Computed values

| Formula | Case | Theory | Remark | Average Cl–Al ICOHP of added Cl bonded to 1 Al [eV] | ICOBI_avg (Cl–Al) for added Cl with 1 Cl–Al bonds |
|---|---|---|---|---|---|
| initially clean α-Al2O3(0001) surface after adsorption of 10.2 HCl molecules per nm² | 1.37 nm² cell | r2SCAN+rVV10 | a rebuilt layer, which a real surface needn't reach; from a provisional projection | -6.97 | 0.83 |
| initially bare Al(110), after adsorbing 8.9 Cl per nm² | 0.90 nm² cell | r2SCAN+rVV10 | a rebuilt layer, which a real surface needn't reach; from a provisional projection | -7.20 | 0.91 |